Q: What does rev-vdW-DF2 give for the band of the bend of CH bonded to two C and Ir (mixed with the C-C stretch of CH2 bonded to two C; the 5th highest in wavenumber of 8 such; 2 modes per cell) at the reacting site after the step O-H* + Ir(EtCp)(cod) → O-Ir(cod)* + EtCpH (cod = 1,5-cyclooctadiene) on α-cristobalite SiO2(101) with 4.9 single silanols per nm² (1.6 nm² cell) (remark: not checked against measurements; the product may have lower forms)?
A: The absolute IR intensity A per cell (E-field perpendicular to the surface) is 3.9 km/mol.